dimerized Si(100)-(2×1) with one terminal Si-F bond per dimer atom, etch step (*O)(*Si)(*SiF)SiF + HF(g) → (*O)(*SiF)SiF2 + *SiH (HF breaking the Si-Si back bond; O inserted in one of its back bonds), 1.18 nm² cell by HSE06-D3(BJ)//r²SCAN+rVV10 (remark: r2SCAN+rVV10 missed its lab check on barriers) => activation energy from the adsorbed state 1.60 eV, energy of the transition state with respect to the infinitely separated reactants 1.24 eV, backward activation energy E_a,b 2.50 eV
α-cristobalite SiO2(101) with 4.9 single silanols per nm², reaction O-SiHCl2* + NH2 → O-SiCl2* + NH3 (hydrogen abstraction by a radical; following O-H* + SiHCl3 → O-SiHCl2* + HCl; the grafted Si is bonded to one O of the surface), 1.63 nm² cell by rev-vdW-DF2//r²SCAN+rVV10 (remark: not checked against measurements; depends by tenths of an eV on whether the radical is hydrogen-bonded; depends on whether the radical takes a hydrogen bond) => activation energy from the adsorbed state -0.03 eV, barrier height measured from the separated reactants -0.10 eV, reverse barrier height measured from the adsorbed product state 0.92 eV, overall energy barrier including desorption (largest rise from any state to a subsequent one) 0.10 eV
clean Si(001)-2x1, reaction SnCl2(g) → SnCl2* (addition to dangling bonds; the Sn atom bridges the two sites) at neighbouring atoms of two dimers in one row (bare Ge and bare Ge), 2.36 nm² cell by r²SCAN+rVV10 (remark: this method missed its lab check on barriers; a lower path may exist; other bonds change too; the saddle covers only part of the step; the saddle may be that of another motion) => activation energy from the adsorbed state 0.09 eV, E_TS − E(separated reactants) -2.32 eV
β-Si3N4(0001) with 6.0 NH2 and 6.0 NH per nm², reaction N-AlEt2* + NH3 → N-AlEt(NH2)* + C2H6 (co-reactant's ligand exchange; following N-H* + AlEt3 → N-AlEt2* + C2H6; the grafted Al is bonded to one N and two NH2 of the surface), 1.50 nm² cell by r²SCAN+rVV10 (remark: this method missed its lab check on barriers; a higher saddle may lie on the way; a lower path may exist) => activation energy from the adsorbed state 1.67 eV, E_TS − E(separated reactants) 1.32 eV, reverse reaction barrier relative to the adsorbed product state 2.57 eV